First-principles data

crystal, symmetry, functional, volume per atom [Å³/atom]
Ba3ZrNb2O9, P4/mmm, PBEsol, 14.0